tetragonal Zr3Se2 in I4/mmm, at 4.5 gigapascals | r2SCAN+D3(BJ)-ATM | volume: 20 Å³ per atom
rhombohedral K3TaSeTe3 in R3m | revM11 | calculated lowest direct bandgap: 6.227 eV